First-principles data

DD-PBE0 on HSE06 geometries predicts that Si on Ga's site next to Si on Ga's site in zinc-blende GaP (F-43m) (charge +1, spin 1/2, about C2v symmetry, nucleus: P with 2 Si at 2.30 to 2.31 Å and 2 Ga at 2.42 Å, 2.3 Å from the atom with the most spin) (remark: the isotropic part lacks core polarization) has an isotropic ³¹P hyperfine coupling a of 698 MHz and an axial ³¹P hyperfine coupling b (A∥ = a + 2b) of -17.9 MHz.
r2SCAN+rVV10 predicts that the removal of one surface atom as SiO(g) on initially bare 4H-SiC(11-20), after adsorbing 3.7 O per nm² (1.07 nm² cell) (remark: not checked against measurements; a lower structure may exist; a rebuilt layer, which a real surface needn't reach; an upper bound) has a removal energy (at the easiest site found, with any ligands taken from the surface) of 6.57 eV.
r2SCAN predicts that borosilicate glass with 4 B per 15 Si and one extra Ir atom (charge state q = -1, electron chemical potential at midgap, average over the cells' most stable sites) (remark: not checked against measurements; the glass is a bond-switching model) has a solution energy (against bulk Ir) of 5.91 eV and a solution energy (against a free Ir atom) of -1.20 eV.
HISS gives a vacancy of S in 2H-WS2 (P63/mmc) (net spin 0 μB at charge 0 and 1 μB at charge -1) (remark: from an extrapolated curve; such barriers missed their lab check, and real ones can be far lower) a classical capture barrier from the configuration-coordinate curves (electron capture at charge 0) of 0.59 eV.
HSE06 on r2SCAN+rVV10 geometries predicts that layered hexagonal ZnO alloyed with Na and Ga (4.17% and 4.17% of the cation sublattice, respectively), flat layers imposed (stress-free, Zn₄₄Na₂Ga₂O₄₈ SQS supercell, one configuration) (remark: not checked against measurements) has a highest filled level relative to the wurtzite phase's (aligned at the anions) of -0.03 eV and a lowest empty level relative to the wurtzite phase's (aligned at the anions) of 0.04 eV.
r2SCAN predicts that a Ga atom (bonded to 4 O; to 5 O without the defect; 2.44 Å from the defect) at an O vacancy holding two H (charge 0; as two H on metals; the missing O was bonded to 3 Ga; nearest metals Ga at 1.9 Å, Ga at 2.1 Å, Ga at 2.6 Å, Ga at 3.0 Å and Ga at 3.4 Å) in amorphous Ga-Zn oxide (Ga:Zn = 5:1) (remark: such values missed their lab check; a learned potential made the glass) has a quadrupole coupling C_Q of ⁷¹Ga of -20.7 MHz and a field-gradient asymmetry η of 0.81.
ωB97M-V/SMD//B3LYP-D4 predicts that the second transition state in the aqueous cleavage of the Si-N bond of Si(NH2)(OH)2-NHSiH3 (a cluster model of silicon nitride) by F⁻ with NH4⁺ (3 further explicit waters, etchant at 1 mol/L, its parts already together, associative path; at this point: H transfer) has a Si-N Wiberg bond order (bond to the leaving group) of 0.52, an intrinsic atomic orbital charge on the central Si of 1.83 e and an intrinsic atomic orbital charge on the leaving N of -1.07 e.
DD-PBE0 on HSE06 geometries gives N on O's site next to Ti on Zr's site in monoclinic ZrO2 (P21/c) (charge 0, spin 1/2, on the O site with 3 Zr at a mean 2.09 Å, about C1 symmetry) (remark: this charge is never the stable one) a net spin on all the N atoms of 0.85 electrons, a net spin on all the O atoms of 0.18 electrons, a net spin on all the Ti atoms of -0.03 electrons and a net spin on all the Zr atoms of 0.00 electrons.